Calculated properties

Formula & Symmetry & Case & Theory & ⟨d(N–Si)⟩ over 3 Si neighbors of the defect N [Å] & net integrated spin magnetization [μB] \\
\hline
4H-carborundum & P6$_3$mc, no. 186 & silicon-nitrogen pair ($\mathrm{Si_{C}}$–$\mathrm{N_{i}}$), 4H polytype, +1 charge state, C1 symmetry & DFT-r2SCAN & 1.687 & 0 \\